Calculated properties

We ran SCAN+rVV10 on Hf₃CrN₄ in R-3m (remark: doubtful: it includes the strain energy of another functional's geometry) and found that its enthalpy of formation is -1.71 eV atom⁻¹. When Ta2W4Mo in R-3m is calculated with EAM (force field), the lowest q = 0 optical phonon frequency ν_opt (minus sign if imaginary) is 113.4 cm^-1. When IrAsTe in Pca2₁ is calculated with TASK, the computed band-gap energy is 1.22 eV. When ZrTi₃Ge₂ in Fmm2 (uniaxial [100] strain of +0.8%) is calculated with GGA-PBEsol, the cell volume per atom is 16.8 Å^3/atom. We ran r2SCAN-L on A15 Cr₃Rh and found that its cell volume per atom is 12.2 Å^3/atom. When Hf3Pd in Pm-3n is calculated with AM05, the density of states N(E) averaged over approximately EF ± 0.2 eV is 1.176 states/eV per atom. When Pt3PdNi4 in Pmm2 is calculated with EAM (force field) (remark: without LO-TO splitting), the highest Γ-point phonon frequency is 263 cm^-1. We ran SevenNet-l3i5 (machine-learned potential) on Ti₃Pd₃Ge₂Si in Imm2 and found that its cell volume per atom is 17.5 Å^3/atom. We ran MACE-MPA-0 (machine-learned potential) on LiCa2CuO4 in P4/mmm and found that its Voigt–Reuss–Hill shear modulus is 61.76 GPa, its Young's modulus (Voigt–Reuss–Hill average) is 156.1 GPa, its elastic stiffness coefficient c11 is 277.1 GPa, its elastic stiffness coefficient c12 is 40.46 GPa, its elastic stiffness coefficient c13 is 32.23 GPa and its elastic stiffness coefficient c33 is 230.6 GPa. We ran DD-RSH-CAM on Ba₂AgLiTe₂F₂ in P-4m2 (+6.75% shear, axes [001] and [100]) and found that its computed direct band gap is 3.381 eV and its median optical transition energy is 6.315 eV. We ran r²SCAN on Co₃PdNi₂ in Amm2 and found that its cell volume per atom is 11.5 Å^3/atom. We ran BEEF-vdW on PdIr₃Ge₂ in P-6m2 and found that its cell volume per atom is 15.0 Å^3/atom. We ran r²SCAN on Mn₂Co₄SiGe in P4/mmm and found that its enthalpy of formation is -0.40 eV atom⁻¹. When Hf6PtSn in P3 is calculated with GGA-PBEsol, the cell volume per atom is 19.9 Å^3/atom. Experimentally, GaN (F-43m) has an electronic permittivity of 5.35 (zinc blende, single crystal, 300 K) and a refractive index of 2.3 (zinc blende, infrared). We ran GGA-PBEsol on zinc-blende GaN and found that its mean clamped-ion dielectric constant is 5.976, its zero-frequency electronic refractive index (directional average) is 2.445 and its birefringence n∥ − n⊥ relative to the optic axis is 0.000. We ran r²SCAN on Ti2In3 in Fdd2 and found that its enthalpy of formation is -0.14 eV atom⁻¹. When C₇H₈O₂Te in P-1 (uniaxial [010] strain of -0.75%) is calculated with rVV10, the cell volume per atom is 10.5 Å^3/atom. When La₄Ni₃PtO₁₀ in P-1 (-2% (001) biaxial strain) is calculated with HSE, the lattice parameter a is 5.470 Å, the b-axis lattice constant is 5.501 Å, the c-axis lattice parameter is 7.766 Å, the crystal density is 7.791 g/cm³, the average nearest-neighbor distance ⟨dNN⟩ is 2.036 Å and the shortest Ni nearest-neighbour distance is 1.842 Å. We ran SevenNet-0 (machine-learned potential) on CsScZnF₆ in P312 and found that its lowest q = 0 optical phonon frequency ν_opt (minus sign if imaginary) is 52.68 cm^-1. We ran optB88-vdW on ZrRu₅Si₄ in P4/mmm and found that its density of states N(E) averaged over approximately EF ± 0.2 eV is 0.421 states/eV per atom. We ran optPBE-vdW on Hf₂Re₃Fe in R-3m (remark: doubtful: it includes the strain energy of another functional's geometry) and found that its enthalpy of formation is -0.37 eV atom⁻¹. We ran r²SCAN on Nb₆FeAl₂ in P-62m and found that its enthalpy of formation is -0.14 eV atom⁻¹. When Nb₃W₃Mo₂ in Cmm2 is calculated with HSE, the density of states N(E) averaged over approximately EF ± 0.2 eV is 0.488 states/eV per atom. We ran PBEsol+DMFT on Lu₄Co₂Sn₅ in C2/m and found that its max. long-lived d moment (PM state) is 0.263 μB, its maximum instantaneous local moment of a d shell is 1.392 μB and its m*/m_band is 1.255. We ran mBEEF on SnPtO₄ in Cmmm (+1.5% (100) biaxial strain, out-of-plane dimension fixed) and found that its strain energy is 8.233 meV/atom and its mean in-plane stress (negative in compression) is 8.787 GPa. When Ba2Au2Te2Se in C2/m is calculated with HSE, the computed direct band gap is 1.499 eV. When L1₁-ordered PtCu (+1.6% (10-10) biaxial strain) is calculated with DFT-LDA, the cell volume per atom is 13.3 Å^3/atom. When CrFeIr₂ in Pmmm (+3% (001) biaxial strain) is calculated with HSE, the density of states N(E) averaged over approximately EF ± 0.2 eV is 0.450 states/eV per atom and the spin polarisation near the Fermi level is -26.40 %. We ran DFT-LDA on NaBaHgSb in F-43m and found that its enthalpy of formation is -0.68 eV atom⁻¹. We ran EAM (force field) on chi-WCo₃ (-0.8% (10-10) biaxial strain) and found that its strain energy is -27.23 meV/atom and its mean in-plane stress (negative in compression) is 7.898 GPa. When Sr2Zn3Al in P-6m2 (+2% biaxial strain in the (11-20) plane) is calculated with GGA-PBEsol, the density of states N(E) averaged over approximately EF ± 0.2 eV is 0.652 states/eV per atom and the mean in-plane stress (negative in compression) is 1.491 GPa. We ran MACE-MPA-0 (machine-learned potential) on Fe₅RhPt₂ in I4/mmm (+2% (001) biaxial strain) and found that its cell volume per atom is 13.6 Å^3/atom.